First-principles data

| Crystal | Symmetry | Case | Method | Result |
|---|---|---|---|---|
| AuCuSb | Pmm2, #25 | - | PW91 | electronic DOS in a window of about ±0.2 eV centered on the Fermi energy 0.363 states/eV per atom |
| W2CoPtP2 | Pmn21, #31 | -0.5% biaxial strain in the (001) plane | DFT-PBE | computed Eg 0.00 eV |